Simulation summary

* 2H-S₂W [P6₃/mmc, #194], N_S–Ta_W pair, 2H polytype, at the measured lattice, charge 0, atom: W with 1 N at 2.00 Å and 5 S at 2.40 to 2.43 Å, 2.0 Å from the defect: HSE06 ΔSCF on r²SCAN geometries (remark: such values missed their lab check, which had only other elements) EB(W 4f) − EB(W 4f, perfect crystal) -0.11 eV
* In-Ga-Zn oxide (amorphous, 10:1:1 metal atomic ratio), In atom (bonded to 5 O; 3.48 Å from the defect) at interstitial H (charge +1; as a hydroxyl; nearest metals In at 2.6 Å, In at 2.6 Å, Zn at 2.7 Å, In at 2.8 Å and In at 3.3 Å): LAK on r²SCAN geometries (remark: such values missed their lab check, which had only other elements; a learned potential made the glass) C_Q (e²qQ/h) of ¹¹⁵In 276 MHz
* monoclinic HfO₂, F_O–Mg_Hf pair, charge 0, spin 1/2, on the O site with 3 Hf at a mean 2.08 Å, about C1 symmetry, nucleus: Mg with 1 F at 2.07 Å and 6 O at 2.13 to 2.40 Å, part of the defect, 2.17 Å from the atom with the most spin: PBEsol on HSE06 geometries (remark: this charge is never the stable one; the isotropic part lacks core polarization) ²⁵Mg isotropic hyperfine coupling constant 1.99 MHz, ²⁵Mg axial hyperfine parameter b (A∥ = a + 2b) -0.18 MHz
* HCOOH* → CHOH* + O* on Ru(0001) already carrying 2.9 × 10¹⁴ PF₃/cm², 1.02 nm² cell: harmonic transition-state theory on rev-vdW-DF2 (remark: this method missed its lab check on clean surfaces' barriers) log10 k_fwd (s⁻¹) at 200 °C 4.1, log10 k_fwd (s⁻¹) at 300 °C 5.5, log10 k_fwd (s⁻¹) at 400 °C 6.5
* In-Ga-Zn oxide (amorphous, 2:1:3 metal atomic ratio), O atom (of a hydroxyl; neighbours Ga at 1.90 Å (which has 4 O), In at 2.61 Å (6 O); H at 0.984 Å; 0.98 Å from the defect) at interstitial H (charge +1; as a hydroxyl; nearest metals Ga at 2.4 Å, In at 2.6 Å, In at 2.7 Å, In at 2.8 Å and In at 3.1 Å): r²SCAN with half a core hole (remark: such values missed their lab check; a learned potential made the glass) change in oxygen K-edge X-ray absorption onset energy from that of the same atom without the defect 1.87 eV, change in oxygen K-edge X-ray absorption centroid energy from that of the same atom without the defect 1.46 eV
* amorphous ternary oxide containing gallium and zinc in a mole ratio of 1 to 1, O atom (bonded to 2 Ga and 1 Zn; 3.68 Å from the defect) at interstitial H (charge +1; as a hydroxyl; nearest metals Ga at 2.4 Å, Ga at 2.4 Å, Zn at 2.5 Å, Zn at 2.6 Å and Zn at 2.9 Å): LAK on r²SCAN geometries (remark: such values missed their lab check; a learned potential made the glass) ¹⁷O quadrupole coupling constant (C_Q) 5.21 MHz
* monoclinic Ga₂O₃, N_O–Zn_Ga pair, charge +3, at a 4-fold site of Ga and a 3-fold site of O, C1 but nearly Cs symmetry, local vibrational mode: the highest of 2: HSE06 at r²SCAN's lattice (remark: its lab check passed, but had no case like this) mode frequency (harmonic) 1106 cm^-1
* LiIr3 [Imm2], (001) top surface, current along [100], single crystal with fully diffuse surfaces: r²SCAN + a Boltzmann size-effect model (remark: not checked against measurements; its bulk resistivity comes from a calculation that missed its lab check) square-wire resistivity at 295 K and 5 nm linewidth 13.6 micro-ohm cm, square-wire resistivity at 295 K and 10 nm linewidth 11.4 micro-ohm cm, square-wire resistivity at 295 K and 20 nm linewidth 10.2 micro-ohm cm
* reaction Pt(CH3)3(Cp)* → Pt(CH2)(CH3)2(Cp)* + H* on Si-terminated PtSi(011) (axes b < a < c) precovered with 15.8 Si per nm², 1.58 nm² cell: harmonic transition-state theory on RPBE//rev-vdW-DF2 (remark: the search may have missed a lower arrangement of the layer; may be too fast, as any rise to the separated fragments isn't counted) log10 of the reactive sticking probability at 300 °C -23.7
* hydroxylated α-Al₂O₃(0001) slab bearing 15.3 bridging OH per square nanometer of surface, band of the O-H stretch of OH bonded to two Al (one mode per cell) at the reacting site after the step O-SiMe3* + Al2Me6 → O-Al2Me5* + SiMe4 (earlier: SiMe3(NMe2) binds at O-H and loses NMe2 as HNMe2), 1.4 nm² cell: DFT (PBEsol) (remark: not checked against measurements; the product may have lower forms; rough, from few k-points) IR intensity per cell summed over both in-plane directions 5.5 km/mol
* gas-phase protolysis MoH2(EtCp)2 + CH3OH → MoH2(CH3O)(EtCp) + EtCpH, EtCpH: 1-ethylcyclopentadiene: PBE0-D3(BJ)//ωB97X-D3(BJ) (remark: the same calculation in ωB97M-V missed its lab check on activation energies; the saddle lies below the separated products; part of the path wasn't followed, so the barrier may be higher) 298 K activation enthalpy for the singlet channel measured from the separated-reactant asymptote 146.7 kJ/mol
* amorphous ternary oxide containing indium and zinc in a mole ratio of 2 to 1, Zn atom (bonded to 4 O; 3.76 Å from the defect) at interstitial H (charge -1; as H on metal; nearest metals In at 1.8 Å, In at 1.9 Å, Zn at 2.9 Å, In at 3.0 Å and In at 3.2 Å): r2SCAN meta-GGA (remark: such values missed their lab check; a learned potential made the glass; usually not the lowest form at this charge) C_Q(⁶⁷Zn) 18.8 MHz, EFG asymmetry parameter η 0.32